Al3Co2Fe (P4/mmm, no. 123) by PET-OMat-S (machine-learned potential) → formation energy -0.52 eV/atom
VW2Ge3Si3 (I4mm) by GAM (remark: doubtful: it includes the strain energy of another functional's geometry) → formation energy -0.57 eV/atom
Y4P4Te3Se (Cm, no. 8) by r2SCAN → formation energy -1.35 eV/atom
HgCuSI (Pna2_1, no. 33) by PBEsol → formation energy -0.31 eV/atom
TiBaS4 (C2/c, no. 15) by HSE06 → formation energy -1.48 eV/atom
TbAl2Si2 (P-3m1) by SevenNet-l3i5 (machine-learned potential) → formation energy -0.40 eV/atom
InPd2Hf (P4/mmm, no. 123) by PET-MAD-S 1.6 (machine-learned potential) → formation energy -0.68 eV/atom
Zr2Fe2CSi2 (C2/m, no. 12) by r2SCAN (remark: doubtful: it includes the strain energy of another functional's geometry) → formation energy -0.64 eV/atom
UCs2I6 (P-3m1, no. 164) by HSE06 (remark: doubtful: it includes the strain energy of another functional's geometry) → formation energy -1.59 eV/atom
IrHf2Si2 (P4/mbm, no. 127) by optPBE-vdW (remark: doubtful: it includes the strain energy of another functional's geometry) → formation energy -0.91 eV/atom
SnMgYb (P-62m, no. 189) by PBEsol → formation energy -0.58 eV/atom
V5Sb4 (I4/m, no. 87) by r2SCAN → formation energy -0.17 eV/atom